Computed values

When SiHCl3 adsorbed on a Co/Si-terminated CoSi(100) slab already carrying 1.3 iPr-amd per nm² (1.56 nm² cell, iPr-amd: N,N'-diisopropylacetamidinate) is calculated with optB88-vdW//rev-vdW-DF2 (remark: the same calculation in rev-vdW-DF2 missed its lab check on clean surfaces), the adsorption energy ΔE_ads (exothermic negative) is -0.62 eV.
We ran PBE0-D3(BJ) on r2SCAN+rVV10 geometries on the reaction Si-OH + HBr → Si-Br + H2O of one molecule with one Si-OH bond in amorphous SiO2 with one OH group to six Si (modelled as Si36O75H6) (at one 1.61 Å bond picked as typical, with the attacked Si bonded to 4 O, and the leaving O to 1 H and 1 Si at an angle of 125° to the bond) (remark: the glass is a bond-switching model) and found that its calculated electronic gap of the cell at k = 0 before the gas molecule enters is 8.08 eV, its calculated Eg(Γ) of the cell in the reactant complex is 7.03 eV and its calculated Γ–Γ gap of the periodic cell in the product configuration is 7.65 eV.
When the aqueous cleavage of the Si-Si bond of Si(OH)2-Si on an edge of a ten-atom silicon cage capped with H, as on a (100) face (a cluster model of silicon), by OH⁻ with N(CH3)4⁺ (3 further explicit waters, etchant at 1 mol/L, its parts already together, associative path) is calculated with r2SCAN-D4/SMD//B3LYP-D4 (remark: this method missed its lab check; in ωB97M-V/SMD it lies below a neighboring minimum, so is no barrier from that side), the Gibbs free energy of TS2 (Si–Si bond cleavage) relative to the separated reactants at 25 °C is -6.2 kJ/mol.
When interstitial S in the subsurface of Si-terminated IrSi(011) (axes b < a < c, 1.3 S atoms/nm², most stable site up to 2.15 Å deep) is calculated with rev-vdW-DF2 (remark: metastable, as a structure with a displaced host atom lies over 1 eV lower), the maximum host-atom displacement Δr_max is 0.84 angstrom and the lattice distortion energy of the host is 3.14 eV.
We ran rev-vdW-DF2 on ZrF2 adsorbed on Al-terminated D023-ZrAl3(110) and found that its minimum bond length from adsorbed-species zirconium to surface aluminum is 2.85 angstrom, its minimum bond length from adsorbed-species fluorine to surface aluminum is 1.91 angstrom and its maximum Zr–F bond distance in the adsorbate is 2.10 angstrom.
When an arsenic substitutional on aluminum in AlN (aluminum nitride) (net spin 0 μB at charge 0 and 1 μB at charge -1) is calculated with HSE06 (remark: one charge is never the lowest (negative U); the carrier changes its orbital on the way; such barriers missed their lab check, and real ones can be far lower), the Marcus barrier height for electron trapping at the defect with charge 0 is 0.05 eV and the ΔEb for h⁺ capture (Marcus), initial charge state -1 is 1.64 eV.
When the etch step F2(g) → 2 F (each on 2 Zn) (F2 breaking its F-F bond) on clean wurtzite ZnO(10-10) surface (1.34 nm² cell) is calculated with HSE06-D3(BJ)//r2SCAN+rVV10 (remark: its electronic state is in doubt), the calculated energy gap Eg of the thin slab with its surface states after reaction, before product desorption is 0.15 eV.
When S on P's site next to a vacancy of Ga in zinc-blende GaP (F-43m) (charge -1, spin 1/2, about Cs symmetry, nucleus: S with 3 Ga at 2.34 to 2.35 Å, part of the defect, 3.77 Å from the atom with the most spin) is calculated with HSE06 (remark: the isotropic part lacks core polarization), the A_iso(³³S) is -1.27 MHz and the anisotropic ³³S hyperfine parameter b (A∥ = a + 2b) is 0.30 MHz.